With transition-state theory on ωB97M-V//r2SCAN+rVV10, we obtain for tetrakis(dimethylamido)hafnium adsorbed on a full inhibitor layer of hexanethiol (bound by HexSH + OH* → C6H13S* + H2O; 4.2 per nm²), less one molecule per cell, on amorphous HfO2 surface bearing 6.7 OH groups per nm² (supercell area of 1.19 nm²) (remark: not checked against measurements; one patch of a glass that a learned potential made; the reference layer relaxed to a lower form; with estimated vibrations) a molecular desorption activation energy from the local Arrhenius slope at 250 °C of 0.80 eV, a log10 k_des (k_des in s⁻¹) for desorption of the intact molecule at 150 °C of 9.6, a log10 k_des (k_des in s⁻¹) for desorption of the intact molecule at 250 °C of 11.4 and a log10 k_des (k_des in s⁻¹) for desorption of the intact molecule at 350 °C of 12.6.